Computed values

rev-vdW-DF2 predicts that MoCp adsorbed on Si-terminated Mo5Si3(110) has a d$_{min}$(Mo–Si), adsorbate Mo to surface Si of 2.41 Å, a shortest Mo_ads–Mo_surf distance of 2.95 Å, a maximum Mo–C bond distance in the adsorbate of 2.34 Å and an adsorbate C–C bond length of 1.43 Å.
HSE06 on r2SCAN geometries gives an O atom (bonded to 3 In and 1 Ga; 2.38 Å from the defect) at interstitial H (charge +1; as a hydroxyl; nearest metals Zn at 2.4 Å, In at 2.6 Å, In at 2.7 Å, In at 2.8 Å and In at 2.8 Å) in amorphous InGaZnO$_4$ cooled from the melt at 3 K/ps (remark: such values missed their lab check; a learned potential made the glass) a nuclear quadrupole coupling constant C_Q of ¹⁷O of -3.70 MHz.
HSE06 (partly with r2SCAN force constants) + T-matrix and Boltzmann transport predicts that the point defect $\mathrm{H_{O}}$ in rutile tin(IV) oxide (defects of charge +1 at 1×10²⁰ cm⁻³, no scattering by free electrons or holes, mean over crystal directions) (remark: the same calculation in r2SCAN missed its lab check on dopants that give free carriers; the defect's scattering is probably a little low) has a κ$_L$ at 200 K of 44.2 W/m·K, a κ$_L$ at 400 K of 24.1 W/m·K and a κ$_L$ at 600 K of 16.6 W/m·K.
DFT (LDA) gives wurtzite GaN with Sc on 41.7% of the cation sites (stress-free, one quasi-random Ga28Sc20N48 cell) (remark: the same calculation in r2SCAN+rVV10 missed its lab check) an optical dielectric constant normal to the c-axis of 6.25 and an ε$_∞$,∥ of 6.49.
LAK on r2SCAN geometries predicts that an O atom (bonded to 1 In, 1 Ga and 1 Zn; 3.34 Å from the defect) at an O vacancy holding one H (charge -1; as H on metal; the missing O was bonded to 2 Ga and 2 Zn; nearest metals Ga at 1.3 Å, Zn at 1.8 Å, Zn at 2.0 Å, Zn at 3.1 Å and Ga at 3.6 Å) in amorphous indium gallium zinc oxide with an atomic ratio of In:Ga:Zn = 1:3:6 (remark: such values missed their lab check; a learned potential made the glass; metals trap two of the electrons, and in HSE06 such forms are almost never as stable as charge +1; includes a lasting rearrangement of the glass) has a nuclear quadrupole coupling constant C_Q of ¹⁷O of 4.44 MHz.
hybrid DFT (HSE06) gives interstitial B in monoclinic HfO2 (space group P21/c) (net spin 1 μB at charge +2 and 0 μB at charge +1, in a metastable form at charge +1) (remark: one charge is never the lowest (negative U)) a (+2/+1) charge transition level above the VBM of 3.63 eV and a (+2/+1) charge transition level below the CBM of 2.09 eV.
PBEsol on r2SCAN+rVV10 geometries predicts that a (110) superlattice of rutile TiO2 and ZrO2 (3 and 1 cation planes in turn, stress-free, space group Pm, the ideal rutile cell's axes a ≤ b) (remark: not checked against measurements; the rutile cell can't hold a distortion that may lower it; functionals give different space groups) has a mean Born effective charge Z*$_{aa}$ of Ti of 5.40 e, a mean Born charge of titanium in the b direction of 5.40 e, an average Born effective charge of Ti along the c axis of 7.11 e, a mean Born effective charge Z*$_{aa}$ of Zr of 6.20 e, a mean Born charge of zirconium in the b direction of 6.20 e and an average Born effective charge of Zr along the c axis of 6.38 e.
harmonic transition-state theory on rev-vdW-DF2 predicts that the surface reaction WF$_4$_ads → WF$_3$_ads + F_ads on single-crystal W(110) (remark: this method missed its lab check on barriers) has a log10 k$_f$(200 °C) in s⁻¹ of 5.8, a log10 k$_f$(300 °C) in s⁻¹ of 7.1, a log10 k$_f$(400 °C) in s⁻¹ of 7.9, a log10 of the site-normalized backward rate constant in s⁻¹ at unit coverages, 300 °C of 4.7 and a log10 of the reactive sticking coefficient at 300 °C of 0.0.
DFT (PBEsol) predicts that fcc Ir Σ11 (113)[1$\bar{1}$0] symmetric tilt grain boundary containing Zn solute (areal solute density 1/0.86 nm⁻²) (remark: only its sign in r2SCAN was checked against measurements) has a Rice-Wang change in cleavage work per impurity atom (negative when embrittling), impurity left in place on cleavage of -0.87 eV.
r2SCAN+rVV10 on rescaled rev-vdW-DF2 geometries gives Si-terminated CoSi$_2$(111) with one Co atom 3.8 Å below the surface replaced by Cu (remark: the same calculation in rev-vdW-DF2 missed its lab check on pure metals; the thin clean slab is slightly more stable with its upper planes slid) an E$_f$(Cu_Co) vs. solid Cu and FM bulk Co of 1.17 eV.
harmonic transition-state theory on rev-vdW-DF2 predicts that the reaction CH3NCH* → CH3NC* + H* on Ru/Si-terminated CsCl-type RuSi(110) (remark: this method missed its lab check on barriers) has a log10 k$_f$(200 °C) in s⁻¹ of 3.7, a log10 k$_f$(300 °C) in s⁻¹ of 5.3, a log10 k$_f$(400 °C) in s⁻¹ of 6.4 and a log10 of the site-normalized backward rate constant in s⁻¹ at unit coverages, 300 °C of 3.6.
RPBE//rev-vdW-DF2 gives CH3F adsorbed on Co(0001) (remark: the same calculation in rev-vdW-DF2 missed its lab check) an adsorbate binding energy (negative = attractive) of 0.13 eV and a formation energy E$_f$ with respect to gaseous CH$_4$, HF and H$_2$ of 1.34 eV.
rev-vdW-DF2 predicts that the reaction Al(CH3)2(Cp)* → Al(CH3)2* + (Cp)* on Al/Co-terminated CoAl(110) (remark: a lower path, on which other bonds change too, may exist; further bonds break past the saddle) has a breaking Al-C bond distance at the TS of 2.50 Å, a transition-state imaginary-mode wavenumber with immobile slab atoms, sign dropped of 166 cm⁻¹, a net charge on the adsorbate at the saddle point (Bader partitioning) of -1.03 e and a ZPVE correction to the forward barrier height of -0.01 eV.
optB88-vdW//rev-vdW-DF2 gives Nb(CH$_3$) on Si-terminated NbSi$_2$(10$\bar{1}$2) (remark: the same calculation in rev-vdW-DF2 missed its lab check) a formation energy (reference species: Nb(s), CH$_4$(g), H$_2$(g)) of 0.33 eV.
DFT (LDA) gives TiO$_2$ in its rutile form (coherent (001) epitaxy on WO$_2$, film space group I$\bar{4}$, axes as in ideal rutile, chosen so that a ≤ b) (remark: not checked against measurements) a length of lattice vector a of 4.860 Å, a unit cell parameter b of 4.860 Å, a c-axis length of 2.841 Å and a V/Z of 33.54 Å³.
rev-vdW-DF2//r2SCAN+rVV10 gives the reaction RuO4 → RuO4* (in which the surface's Si-N bond parts) at a full inhibitor layer of octylphosphonic acid (bound by OctPO3H2 + NH2* → PC8H18O3* + NH3; 4.3 per nm²) on amorphous Si$_3$N$_4$ with 4.3×10¹⁴ cm⁻² NH$_2$ and 4.3×10¹⁴ cm⁻² NH (supercell area of 1.16 nm²) (remark: not checked against measurements; from a constrained structure, not a true saddle; its edge-sharing tetrahedra may be unusually reactive; one patch of a glass that a learned potential made; the slab has a lower form) a transition-state energy relative to the separated reactants of 5.10 eV, a ΔE‡ (from the adsorbed state) of 5.39 eV and a transition-state destabilization by the inhibitor (positive if raised), inhibited minus uninhibited surface at their respective best sites of 4.77 eV.